Ge$_{7}$Si$_{9}$ [Pm], N dopant on a Ge site, 1b (0.38, 0.5, 1.0) | HSE06 (remark: further charges may be stable) | transition level above valence band (0/-1): 0.58 eV | transition level below conduction band (0/-1): 0.41 eV
alpha-Al2O3 [R-3c], C on Al's site next to N on O's site | HSE06 (remark: C_Al–N_O(-6) can rearrange into a lower defect; C_Al–N_O(-6) has rearranged away from the named sites; some electrons of C_Al–N_O(-6) may be the host's own; C_Al–N_O(-6) may not be converged; the host may rearrange around C_Al–N_O(-6)) | net spin moment (charge -6): 0 μB
HfZr$_{3}$O$_{8}$ [I$\bar{4}$2m], O self-interstitial, at the allowed chemical potentials that minimize its formation energy | r2SCAN with HSE06 band edges (remark: further charges may be stable) | formation energy with Fermi level at valence band top (charge 0): 3.03 eV | formation energy with Fermi level at valence band top (charge -2): 7.49 eV
InP [F-43m], Pt migration by the interstitial mechanism, zinc-blende, charge 0 | r²SCAN | migration barrier (in all three dimensions): 0.88 eV
Ca3Ge4 [P63/m], As on Ge's site, site 12i at 0.09 0.35 0.1 | r2SCAN with HSE06 band edges | transition level above valence band (+1/0): 0.69 eV | transition level below conduction band (+1/0): 0.01 eV
CaB$_{2}$C$_{2}$ [I4/mcm], neutral B vacancy, B-rich growth conditions | r²SCAN | unrelaxed formation energy: 5.46 eV | change of net moment: 1 μB
Sr3SbBO3 [P63/mmc], self-trapped hole | r²SCAN | trapping energy: 0.32 eV
GaAl3O6 [R-3], Cl on O's site, site 18f at 0.0 0.31 0.13 | r2SCAN with HSE06 band edges | zero phonon line (hole capture at charge 0): 5.84 eV | relaxation energy (hole capture at charge 0): 1.80 eV | mean phonon energy (hole capture at charge 0): 70 meV | lower bound on the Huang Rhys factor (hole capture at charge 0): 25.9 | classical barrier to nonradiative capture (hole capture at charge 0): 2.26 eV | emission peak if radiative (hole capture at charge 0): 4.04 eV
Cu2MgSnTe4 [I-4], F on Te's site | r2SCAN+rVV10 with HSE06 band edges (remark: further charges may be stable) | zero phonon line (electron capture at charge +1): 0.36 eV | relaxation energy (electron capture at charge +1): 0.40 eV | mean phonon energy (electron capture at charge +1): 17 meV | lower bound on the Huang Rhys factor (electron capture at charge +1): 23.8 | classical barrier to nonradiative capture (electron capture at charge +1): 0.00 eV
BaMg2P2 [P-3m1], interstitial H | DD-RSH-CAM | transition level above valence band (+1/-1): 1.24 eV | transition level below conduction band (+1/-1): 0.75 eV
TaRuP [Pnma], (210) surface, ending in P over Ta | r²SCAN | tensile surface stress averaged over directions: 2.9 N/m
rhombohedral BiI3 [R-3], I vacancy | HSE06 (remark: further charges may be stable) | transition level above valence band (+1/-1): 1.75 eV | transition level below conduction band (+1/-1): 1.34 eV